Calculated properties

1. C (carbon) (Fd-3m, cubic), substitutional W: DD-RSH-CAM distance from the W atom to its nearest neighbour, C (charge -1) 1.85 Å, displacement of the W atom from the lattice site (charge -1) 0.01 Å